First-principles data

formula; symmetry; method; remark; enthalpy of formation [eV atom⁻¹]
AlZr2B; R-3m; RPA@r2SCAN; -; -0.42
V2Sr3Se7; I4/mmm; r2SCAN; -; -1.40
NbTaLu2N4O2; Pm; HSE06; -; -1.95
W3S2; I4/mmm; optB88-vdW; -; -0.15
Pb4H8N2S2; C2/c; HSE06; doubtful: it includes the strain energy of another functional's geometry; 0.12
ZrHfSeS5; Pm; r2SCAN+D3(BJ); -; -1.46
MgTi2TaO6; R3; RPA@r2SCAN; -; -2.92
InBNP; C2/m; r2SCAN; doubtful: it includes the strain energy of another functional's geometry; -0.22
BiGaNb6; Pm-3; AM05; doubtful: it includes the strain energy of another functional's geometry; -0.06
Cu5Si; C2/m; PBEsol; -; -0.08
Cu2CdSiSe2Te2; Fmm2; HSE06; -; -0.40
Co3Ni2; P4/mmm; r2SCAN+rVV10; -; -0.02
In2BAs3; I4/mmm; TM; doubtful: it includes the strain energy of another functional's geometry; 0.39
PdLi2Ba; Cmcm; PBEsol; -; -0.27
Au8TaZr; Cmmm; WC; doubtful: it includes the strain energy of another functional's geometry; -0.14
C2Cl4N3As; Cmcm; optB88-vdW; doubtful: it includes the strain energy of another functional's geometry; -0.07
MoTi2Ge6; C222; PBEsol; -; -0.44
Nb2La2C3; C2/m; PET-OMat-S (machine-learned potential); -; -0.30
GaInNi4Ti2; P4/mmm; AM05; -; -0.34
Co2Ca2SiN; Immm; MACE-MPA-0 (machine-learned potential); -; -0.59
NiLuLiSi; F-43m; SCAN; -; -0.58
Tl3Na2RbI6; C2/m; HSE06; -; -1.16
Ag3CrS4; P-43m; r2SCAN; doubtful: it includes the strain energy of another functional's geometry; -0.25
AlNaSe2; I-42d; LDA; doubtful: it includes the strain energy of another functional's geometry; -1.03